| Compound | Symmetry | Case | Functional | Remark | Highest-frequency Γ mode without LO–TO splitting [cm⁻¹] |
|---|---|---|---|---|---|
| ZrCuSiAs-type LaZnAsO | - | - | SevenNet-0 (machine-learned potential) | without LO-TO splitting | 462 |
| Na2Cu2ZrO4 | C2/m | - | HSE | without LO-TO splitting | 751 |
| V$_6$Pd$_2$CuAu | Amm2 | ε_[001] = -2%, uniaxial | GGA-PBEsol | without LO-TO splitting | 318 |
| BaSrSn2Se4 | P2/m | - | r²SCAN | without LO-TO splitting | 148 |
| tetragonal YC2 | I4/mmm | +2% uniaxial strain along [110] | r²SCAN | without LO-TO splitting | 1682 |
| Sn$_6$SiC | P3m1 | (0001) plane strained biaxially by -0.75% | PET-OMat-S (machine-learned potential) | without LO-TO splitting | 493 |
| Mg5S3SeTe | R3m | - | r²SCAN | without LO-TO splitting | 397 |
| In$_6$P$_4$SbAs | Cm | (010) plane strained biaxially by +1.5% | SevenNet-0 (machine-learned potential) | without LO-TO splitting | 295 |
| RbZnP | P-6m2 | - | MACE-MPA-0+D3(BJ) (machine-learned potential) | without LO-TO splitting | 295 |
| NaMgAsO$_4$ | I$\bar{4}$ | under 20 GPa pressure | r2SCAN+D3(BJ)-ATM | without LO-TO splitting | 901 |
| Mg$_2$YAg | F$\bar{4}$3m | - | r²SCAN | without LO-TO splitting | 250 |
| MgCdZn$_2$S$_4$ | I$\bar{4}$2m | - | r²SCAN | without LO-TO splitting | 372 |